Calculated properties

Pb2 Pt1 Rb1 Rh1 (001) (I$\bar{4}$m2) | DFT (PBE) | surface energy σ 0.23 J/m^2
Cs2 I4 Yb1 (112) (I4/mmm) | r2SCAN+rVV10 (remark: may be polar) | surface energy σ 0.39 J/m^2
Ca3 Cu2 Si2 (001) (Immm) | r2SCAN meta-GGA | surface energy σ 0.51 J/m^2
Ag1 S6 Ta1 Ti2 (0001) (P$\bar{3}$1m) | r2SCAN+rVV10 | surface energy σ 0.47 J/m^2